an O vacancy with added H near the interface of orthorhombic Hf0.5Zr0.5O2(100) on amorphous Al2O3, 0.0 Å into the amorphous Al2O3 from interface 1
functional: HSE06
remark: one site in one model; a lower structure may be missing; the passivant doesn't stay bonded at the defect; binding against interstitial H probably comes from the glass's unlike sites, not an attraction; its depth differs with its charge; not checked against measurements
binding energy (positive if bound) relative to interstitial H 6.5 Å into the orthorhombic Hf0.5Zr0.5O2 (Fermi level at mid-gap of orthorhombic Hf0.5Zr0.5O2): 0.77 eV